Calculated properties

gaseous FeO(OH), name: hydroxooxoiron by binary-encounter-Bethe (BEB) theory on Hartree-Fock orbitals with an ωB97M-V threshold (remark: not checked against measurements; its ionization threshold is unsure; Hartree-Fock's electronic state may differ from DFT's; a ground state's spin is unsure) -> electron-impact ionization rate coefficient (Maxwellian electrons, kT = 2 eV) 6.6e-17 m³/s, electron-impact ionization rate coefficient (Maxwellian electrons, kT = 3 eV) 6.9e-16 m³/s, electron-impact ionization rate coefficient (Maxwellian electrons, kT = 5 eV) 5.5e-15 m³/s, electron-impact ionization rate coefficient (Maxwellian electrons, kT = 10 eV) 3.3e-14 m³/s
gaseous ZnCl(hfac), name: chloro(hexafluoroacetylacetonato)zinc by binary-encounter-Bethe (BEB) theory on Hartree-Fock orbitals with an ωB97M-V threshold (remark: not checked against measurements) -> electron-impact ionization rate coefficient (Maxwellian electrons, kT = 2 eV) 1.7e-16 m³/s, electron-impact ionization rate coefficient (Maxwellian electrons, kT = 3 eV) 1.7e-15 m³/s, electron-impact ionization rate coefficient (Maxwellian electrons, kT = 5 eV) 1.4e-14 m³/s, electron-impact ionization rate coefficient (Maxwellian electrons, kT = 10 eV) 9e-14 m³/s
gaseous Ru(C2H4)(CO), name: carbonyl(ethylene)ruthenium by binary-encounter-Bethe (BEB) theory on Hartree-Fock orbitals with an ωB97M-V threshold (remark: not checked against measurements; Hartree-Fock's electronic state may differ from DFT's; a ground state's spin is unsure) -> electron-impact ionization rate coefficient (Maxwellian electrons, kT = 2 eV) 1e-15 m³/s, electron-impact ionization rate coefficient (Maxwellian electrons, kT = 3 eV) 5.6e-15 m³/s, electron-impact ionization rate coefficient (Maxwellian electrons, kT = 5 eV) 2.7e-14 m³/s, electron-impact ionization rate coefficient (Maxwellian electrons, kT = 10 eV) 1.2e-13 m³/s
gaseous WFCl4, name: tetrachlorofluorotungsten by binary-encounter-Bethe (BEB) theory on Hartree-Fock orbitals with an ωB97M-V threshold (remark: not checked against measurements; Hartree-Fock's electronic state may differ from DFT's) -> electron-impact ionization rate coefficient (Maxwellian electrons, kT = 2 eV) 2.2e-16 m³/s, electron-impact ionization rate coefficient (Maxwellian electrons, kT = 3 eV) 2.2e-15 m³/s, electron-impact ionization rate coefficient (Maxwellian electrons, kT = 5 eV) 1.7e-14 m³/s, electron-impact ionization rate coefficient (Maxwellian electrons, kT = 10 eV) 1e-13 m³/s
gaseous Bi(vinyl)2, name: divinylbismuth by binary-encounter-Bethe (BEB) theory on Hartree-Fock orbitals with an ωB97M-V threshold (remark: not checked against measurements) -> electron-impact ionization rate coefficient (Maxwellian electrons, kT = 2 eV) 1.1e-15 m³/s, electron-impact ionization rate coefficient (Maxwellian electrons, kT = 3 eV) 6.1e-15 m³/s, electron-impact ionization rate coefficient (Maxwellian electrons, kT = 5 eV) 3e-14 m³/s, electron-impact ionization rate coefficient (Maxwellian electrons, kT = 10 eV) 1.2e-13 m³/s
gaseous HfCl4(CO), name: carbonyltetrachlorohafnium by binary-encounter-Bethe (BEB) theory on Hartree-Fock orbitals with an ωB97M-V threshold (remark: not checked against measurements; Hartree-Fock's electronic state may differ from DFT's) -> electron-impact ionization rate coefficient (Maxwellian electrons, kT = 2 eV) 2.1e-16 m³/s, electron-impact ionization rate coefficient (Maxwellian electrons, kT = 3 eV) 2.4e-15 m³/s, electron-impact ionization rate coefficient (Maxwellian electrons, kT = 5 eV) 1.9e-14 m³/s, electron-impact ionization rate coefficient (Maxwellian electrons, kT = 10 eV) 1.1e-13 m³/s
gaseous SF2, name: sulfur difluoride by binary-encounter-Bethe (BEB) theory on Hartree-Fock orbitals with an ωB97M-V threshold (remark: not checked against measurements) -> electron-impact ionization rate coefficient (Maxwellian electrons, kT = 2 eV) 9.3e-17 m³/s, electron-impact ionization rate coefficient (Maxwellian electrons, kT = 3 eV) 7.2e-16 m³/s, electron-impact ionization rate coefficient (Maxwellian electrons, kT = 5 eV) 4.7e-15 m³/s, electron-impact ionization rate coefficient (Maxwellian electrons, kT = 10 eV) 2.6e-14 m³/s
gaseous FeCl(CO)2, name: dicarbonylchloroiron by binary-encounter-Bethe (BEB) theory on Hartree-Fock orbitals with an ωB97M-V threshold (remark: not checked against measurements; Hartree-Fock's electronic state may differ from DFT's; a ground state's spin is unsure) -> electron-impact ionization rate coefficient (Maxwellian electrons, kT = 2 eV) 2.7e-16 m³/s, electron-impact ionization rate coefficient (Maxwellian electrons, kT = 3 eV) 2e-15 m³/s, electron-impact ionization rate coefficient (Maxwellian electrons, kT = 5 eV) 1.3e-14 m³/s, electron-impact ionization rate coefficient (Maxwellian electrons, kT = 10 eV) 6.7e-14 m³/s